Simulation summary

At the rVV10 level, C14H8N2 (space group P21) (remark: doubtful: this method may have relaxed the cell to another structure than the given one) shows an average electron effective mass of 2.25 mₑ.

According to MVS, Pb5GeO8 (space group P-1) has an average electron effective mass of 0.93 mₑ.

At the MACE-MPA-0 (machine-learned potential) level, ZrMoN2 (space group R-3m) shows a mean atomic volume of 11.3 Å^3/atom.

At the PET-OMAD-S (machine-learned potential) level, Cd3Zn3SeTe5 (space group P2/m) (remark: without LO-TO splitting) shows an ω_max(Γ) of 152 cm-1.

According to TM, NbSnPtS6 (space group P3m1) (at 4 GPa) has a DOS within ~0.2 eV of EF of 0.264 states/eV per atom.

According to LDA, Li3N (space group P6/mmm) (+2% biaxial strain in the (0001) plane, other dimensions held) has a total energy per atom referenced to zero strain of 4.554 meV per atom and a mean in-plane normal stress in the tension-positive convention of 3.229 GPa.

According to r2SCAN, Ag10Au2AlIn3 (space group Pmmm) has a formation energy of -0.06 eV per atom.

At the PBEsol level, Pb2RuTaO6 (space group P4/mmm) shows a lowest ω_opt(Γ) (< 0 if imaginary) of -72.42 cm-1, a spectral reflectance at 589 nm of 30.42 %, a RI at 589 nm of 3.371, an extinction coefficient κ (λ = 589 nm) of 0.522, a RI at 193 nm of 2.267 and an extinction coefficient κ (λ = 193 nm) of 1.763.